Calculated properties

CBrN in #59, (010) plane strained biaxially by +1.6%, remaining dimensions unchanged
functional: HSE06+D3
mean distance to the closest neighbouring atom: 1.364 angstrom
shortest N–X distance (X in the first shell): 1.157 angstrom
distance from N to its farthest first-shell neighbor: 1.157 angstrom

Mn6C2O in #113
functional: DFT (r2SCAN)
mean atomic volume: 11.2 A^3/atom

Au3NbS3Se in #160
functional: DFT-PBEsol
C13: 30.80 GPa
C33: 59.62 GPa
C44: 27.61 GPa
Poisson's ratio (Voigt–Reuss–Hill average): 0.281
longitudinal wave velocity of the polycrystalline aggregate: 3.144 km s⁻¹
polycrystalline shear wave velocity: 1.736 km s⁻¹

intermetallic Fe2PtAgNi4 in #123
functional: hybrid DFT (HSE06)
computed band gap Eg: 0.00 eV

intermetallic LaY5Bi6 in #12
functional: MGGAC
near-Fermi-level density of states (DOS, window half-width ≈ 0.4 eV): 0.106 states/eV per atom

Ni3AuCu2Sn2 in Amm2
functional: BEEF-vdW
remark: doubtful: it includes the strain energy of another functional's geometry
formation energy from the elements: -0.03 eV per atom

In5Ga3Te4Se4 in #156, at p = 2 GPa
functional: B1WC
computed band gap Eg: 0.61 eV

Sc3As2S in #164
functional: MS1
formation energy from the elements: -1.64 eV per atom

K2In2S3Te in #5, +1% (010) biaxial strain
functional: DFT-PBEsol
elastic strain energy: 0.683 meV per atom
mean in-plane stress σ∥ (positive = tensile): 0.376 GPa

GaAl4BP6 in P3m1, on the lattice of GaAl4BAs6
functional: hybrid DFT (HSE06)
computed direct gap Eg,dir: 1.388 eV

zirconium titanium sulfide (ZrTi2S) in #63
functional: r2SCAN+SOC
near-Fermi-level density of states (DOS, window half-width ≈ 0.2 eV): 0.645 states/eV per atom

cobalt zinc tin silicide (Co2Zn2SnSi) in #38
functional: DFT-PBEsol
formation energy from the elements: -0.14 eV per atom